First-principles data

When the neutral point defect v<sub>O</sub> (site 6 of 8) in NaV<sub>3</sub>O<sub>8</sub> (sodium trivanadate) (P2<sub>1</sub>/m, #11) (48-atom supercell, elemental reference states) is calculated with RPBE (remark: doubtful: it includes the strain energy of another functional's geometry), the energy of formation is 2.92 eV.
When a neutral O interstitial in ZnO (P42/mnm) (under +3% of biaxial strain in the (001) plane, 32-atom cell, O-rich) is calculated with r²SCAN+rVV10, the energy of formation is 1.08 eV.
We ran GGA-PBEsol on the neutral point defect V<sub>Y</sub> in YMg<sub>2</sub> Laves phase (36-site supercell, μ_Y at the Y-rich limit) and found that its energy of formation is 1.83 eV.
We ran PET-MAD-S 1.6 (machine-learned potential) on the neutral point defect V<sub>Al</sub> in AlSc<sub>2</sub>YN<sub>4</sub> (P2/m, #10) (32-atom supercell, elemental reference states) and found that its energy of formation is 6.29 eV.